Simulation summary

Task: estimate the r²SCAN result for La$_2$Ir$_2$Ga (Cmce, no. 64).
Answer: modulus of elasticity in shear 21 GPa and E-modulus 60 GPa

Q: What does r²SCAN give for Ti$_2$TaAlC$_2$ (P6$_3$/mmc, no. 194)?
A: The mean atomic volume is 13 Å3/atom.

Task: estimate the r²SCAN result for Pt3In2 (P63/mmc).
Answer: formation energy -0.6 eV atom⁻¹

Q: What does r²SCAN give for an isolated In solute atom in orthorhombic PdSi?
A: The solution enthalpy ΔH$_{sol}$ of indium is 0.09 eV, the In dissolution enthalpy under solute-saturated conditions is 0.37 eV and the ΔV$_{rel}$(In) is 7.5 Å3.

Q: What does r²SCAN give for Lu$_7$Ta$_8$SbO$_{32}$ (C2, no. 5)?
A: The calculated band gap is 3.4 eV.

Task: estimate the r2SCAN+rVV10 result for the (101) P$_4$O$_6$ surface (P2$_1$/m, no. 11).
Answer: surface energy γ 0.1 J/m²

Task: estimate the r²SCAN result for Mn10Si3Sb3 (P-62m).
Answer: K$_0$ 94 GPa

Q: What does r2SCAN+rVV10 give for KHoO$_2$ (R$\bar{3}$m, no. 166)?
A: The mean atomic volume is 16 Å3/atom.

Q: What does r²SCAN give for AgZnGaS3 (C2221) (elements: metals)?
A: The energy cost of the most favourable interchange of two atoms of different species is 0.27 eV.

Q: What does r²SCAN give for the (20$\bar{2}$1) MgNi$_3$Rh$_3$P$_4$ surface (P$\bar{6}$m2, no. 187) (spin polarization neglected)?
A: The surface energy γ is 1.3 J/m².

Task: estimate the r²SCAN result for NaCl-type LaSb.
Answer: mass per unit volume 6.12 g/cm^3, energy relative to the most stable decomposition products -291 meV per atom, atomization energy per atom 4.77 eV atom⁻¹ and density of states at the Fermi level 0.06 per eV per atom
As measured, it has a cohesive energy of 4.73 eV per atom (heats of formation).

Q: What does BEEF-vdW, on RPBE's structures give for the (10$\bar{1}$0) Pt$_9$Cu$_3$B$_5$ surface (P$\bar{6}$2m, no. 189) (slab: large)?
A: The energy of adsorption E$_{ad}$ of hydrogen at the BEEF-vdW level is -0.37 eV, the energy of adsorption E$_{ad}$ of sulfur at the BEEF-vdW level is -1.589 eV and the BEEF-vdW adsorption energy of H relative to that of S is 1.21 eV.

Q: What does r²SCAN give for V$_2$RhIr$_5$ (P4/mmm, no. 123)?
A: The magnetic moment is 0.0 μB per atom.

Task: estimate the band alignment (HSE06, as a correction to r2SCAN+rVV10) result for the (100) tetragonal perovskite NaTaO$_3$ surface (remark: about 0.3 eV less on a face of like energy; a learned potential puts a cut that couldn't be used 0.14 J/m² lower).
Answer: VBO relative to Si (HSE06, lowest-energy facet, positive for a VBM below that of Si) 2.24 eV

Q: What does r²SCAN give for the (001) Sr$_2$H$_2$Te surface (I4/mmm, no. 139)?
A: The surface energy γ is 0.6 J/m².

Task: estimate the r²SCAN result for ordered Mg$_{0.8}$Cd$_{0.2}$S (R3m, no. 160).
Answer: modulus of elasticity in shear 20 GPa and E-modulus 54 GPa

Task: estimate the r2SCAN+rVV10 result for the (121) surface of Ca2NbO4 (Pbam) (remark: may be polar).
Answer: surface energy γ 1.2 J/m²

Task: estimate the r2SCAN+rVV10 result for Li$_3$InBi$_2$ (P$\bar{3}$m1, no. 164).
Answer: formation energy -0.4 eV atom⁻¹

Q: What does HSE give for TbScS3 (Pnma) (remark: 4f levels left out)?
A: The calculated band gap is 2.8 eV.

Task: estimate the the study of doping limits (r2SCAN, against HSE06's band edges) result for ZrSnS$_3$ (Pnma, no. 62).
Answer: n-type doping limit below the conduction band minimum -0.11 eV and E$_{pin}$(p-type) − E$_{VBM}$ 0.21 eV

Q: What does G0W0 with the Wannier-Mott model (from r2SCAN) give for Al$_4$SiC$_4$ (P6$_3$mc, no. 186) (remark: with the binding by the Wannier-Mott model)?
A: The lowest direct exciton energy (G0W0+BSE) is 2.85 eV.

Q: What does r²SCAN give for CaBiO$_2$Cl (P2$_1$/m, no. 11)?
A: The formation energy is -2.2 eV atom⁻¹.

Task: estimate the r²SCAN result for Ag$_{11}$CrV$_{12}$F$_{72}$ (C2/m, no. 12).
Answer: calculated band gap 0.0 eV

Task: estimate the r²SCAN result for Zn$_2$GeS$_4$ (I$\bar{4}$, no. 82).
Answer: K$_0$ 51 GPa

Task: estimate the r²SCAN result for the (12$\bar{3}$2) ScAsO$_3$ surface (R3m, no. 160).
Answer: surface energy γ 0.9 J/m²

Q: What does r²SCAN give for B2 CoAl (Pm$\bar{3}$m, no. 221)?
A: The mass per unit volume is 6.27 g/cm^3, the energy relative to the most stable decomposition products is -98 meV per atom, the atomization energy per atom is 4.70 eV atom⁻¹ and the density of states at the Fermi level is 0.18 per eV per atom.
Experiment gives CoAl (Pm-3m) a density of 6.1 g/cm³.

Q: What does r2SCAN+U give for LaCuO$_3$ (R$\bar{3}$c, no. 167)?
A: The magnetic moment is 0.0 μB per atom.

Task: estimate the r2SCAN+rVV10 result for CeZnSbO (P4/nmm).
Answer: mean atomic volume 21 Å3/atom

Task: estimate the r²SCAN result for MgIn$_2$Ge$_3$Te$_2$ (C2, no. 5).
Answer: calculated band gap 0.6 eV

Q: What does r²SCAN give for the (110) CeThCN surface (P4/mmm, no. 123)?
A: The surface energy γ is 0.8 J/m².

Task: estimate the r²SCAN result for CeRhGa (Pnma) (remark: the magnetic order is undecided).
Answer: magnetic moment 0.3 μB per atom

Q: What does a search for hops corrected in HSE06 (with a learned potential, which alone relaxed some or all structures) give for monoclinic HfO$_2$ (remark: here with no correction for the supercell's size)?
A: The HSE06 migration energy for three-dimensional vacancy-mediated O diffusion is 1.19 eV.